DFT (r2SCAN) predicts that orthorhombic lanthanum(III) selenite (space group Pnma, no. 62) has an electron effective mass of 2.90 m_e.